Calculated properties

## triclinic Sr(AsF₆)F(010) slab (P-1, triclinic), top layer F, then F, from the bulk band edges
r2SCAN results
electron affinity χ: 4.08 eV

## cubic scandium oxide (Ia-3, cubic), Sc vacancy
HSE06 results
remark: the host may rearrange around v_Sc(+1)
ε(+1/0) − Ev: 0.89 eV
Ec − ε(+1/0): 4.80 eV

## Sr4(CN2)N2 (Pnma), (101) surface, ending in Sr over N, N (out of CN), Sr, C (out of CN) and 2 N, from the bulk band edges
r2SCAN results
electron affinity χ: 0.68 eV

## bixbyite indium oxide (Ia-3, cubic), W-C pair (W_In–C_O)
r2SCAN results
remark: a level of C_O–W_In may be missing
lowest energy found relative to the nearest-neighbour configuration for defects 4.78 Å apart in charge state +1: 1.62 eV
lowest energy found relative to the nearest-neighbour configuration for defects 4.98 Å apart in charge state +1: 2.02 eV

## orthorhombic K₃NbS₄(001) slab (Pnma, orthorhombic), top layer S, then 2 K, from the bulk band edges
HSE06 results
electron affinity χ: 1.22 eV

## B6C (R-3m), (10-14) surface, ending in B over 2 B
r2SCAN results
surface formation energy: 2.71 J/m^2

## tetragonal MgIn₂SnAs₄ (I-42m, tetragonal), Al on the Mg site
r²SCAN+rVV10 with HSE06 band edges results
ε(+1/0) − Ev: 0.91 eV
Ec − ε(+1/0): 0.01 eV

## trigonal nickel ditelluride (P-3m1, trigonal)
r²SCAN+rVV10 results
exfoliation energy (E_exf): 35.8 meV/Å²
energy per atom required to isolate a layer from the bulk: 153 meV per atom
Fermi-level DOS of the isolated layer: 0.56 per eV per atom
monolayer WF: 4.60 eV
layer thickness between outermost atomic planes: 2.74 Å

## zincite (zinc oxide), S-N pair (S_O–N_O)
r2SCAN results
remark: N_O–S_O can rearrange into a lower defect
pairing energy (N_O⁺¹ + S_O⁰ -> (N_O-S_O)⁺¹, energy cost of separating the pair): 0.18 eV
pairing energy (N_O⁰ + S_O⁰ -> (N_O-S_O)⁰, energy cost of separating the pair): 0.19 eV
pairing energy (N_O⁻¹ + S_O⁰ -> (N_O-S_O)⁻¹, energy cost of separating the pair): 0.00 eV

## cubic In₃GaSb₄(210) slab (P-43m, cubic), top layer Sb, then 2 In, from the bulk band edges
r²SCAN+rVV10 results
VBM depth below vacuum: 4.34 eV

## orthorhombic Ca₃AlP₃(001) slab (Pnma, orthorhombic), top layer a half layer of Ca, then Ca, from the bulk band edges
r2SCAN results
VBM depth below vacuum: 2.56 eV

## LaAs2P3 (P21/m), interstitial H, in the growth that favours it most
r²SCAN with HSE06 band edges results
E_form (EF at midgap): 1.65 eV

## CoNi3Si8 (Pm-3m), (100) surface, ending in 4 Si over CoNi and, on the other side, ending in 2 Ni over 4 Si
r2SCAN results
mean specific surface energy: 2.02 J/m^2
mean direction-averaged surface stress (tensile positive): 1.4 N/m

## cubic CdZn₃S₄ (P-43m, cubic), N on the S site, in the growth regime where the defect forms most readily
r²SCAN with HSE06 band edges results
remark: further charges may be stable
charge-state +3 formation energy (EF at the VB maximum): 3.33 eV
charge-state +2 formation energy (EF at the VB maximum): 3.09 eV
charge-state +1 formation energy (EF at the VB maximum): 3.19 eV
charge-state 0 formation energy (EF at the VB maximum): 3.10 eV
charge-state -1 formation energy (EF at the VB maximum): 3.69 eV

## tetragonal Al₂CS (I-42d, tetragonal), S antisite on the Al site
r²SCAN with HSE06 band edges results
ZPL energy for electron capture by the +1 charge state: 1.39 eV
reorganization energy for electron capture by the q = +1 defect: 0.49 eV
average phonon energy ⟨ħω⟩ for electron trapping at a defect of charge +1: 59 meV
classical barrier for nonradiative electron capture in the +1 charge state: 0.42 eV
luminescence peak if a centre of charge +1 captures an electron radiatively: 0.90 eV
FWHM at room temperature of the luminescence from electron capture by a centre of charge +1: 0.44 eV

## orthorhombic RuGa₂ (Fddd, orthorhombic), Ga vacancy, in the growth regime where the defect forms most readily
r²SCAN with HSE06 band edges results
E_form (EF at midgap): 0.15 eV

## TiGeO4 (P21/c), O vacancy, site 4e at 0.35 0.7 0.66, in the growth that favours it most
r²SCAN with HSE06 band edges results
remark: further charges may be stable
charge-state +2 formation energy (EF at the VB maximum): -3.52 eV
charge-state +1 formation energy (EF at the VB maximum): -0.50 eV
charge-state 0 formation energy (EF at the VB maximum): 2.23 eV

## triclinic CuGeF₆(010) slab (P-1, triclinic), top layer F, then 2 F, from the bulk band edges
HSE06 results
VBM depth below vacuum: 10.70 eV

## tetragonal zirconium germanate (I4₁/a, tetragonal), neutral Zr vacancy, in the zirconium-rich limit
r2SCAN results
defect formation energy: 17.23 eV

## olivine-type magnesium thioaluminate, Al antisite on the S site, Wyckoff 4c, x = 0.07, y = 0.25, z = 0.77
r²SCAN with HSE06 band edges results
remark: further charges may be stable
300 K emission peak width (FWHM) for capture of a VBM hole by the +1 charge state: 0.51 eV

## cubic lead titanate(211) slab, top layer a half layer of O, then PbTiO
r2SCAN results
direction-averaged surface stress (tensile positive): -0.8 N/m

## triclinic Hf₇ZrO₁₆ (P-1, triclinic), Zr vacancy, in the growth regime where the defect forms most readily
r²SCAN with HSE06 band edges results
remark: further charges may be stable
E_form (EF at midgap): 2.55 eV

## hexagonal Sr₅As₃H(0001) slab (P6₃/mcm, hexagonal), top layer a half layer of Sr₂H, then Sr₃As₃, from the bulk band edges
HSE06 results
electron affinity χ: 1.11 eV

## orthorhombic Ba₂CaF₆ (Immm, orthorhombic), K on the Ba site
r²SCAN with HSE06 band edges results
remark: further charges may be stable
ε(0/-1) − Ev: 1.54 eV
Ec − ε(0/-1): 7.11 eV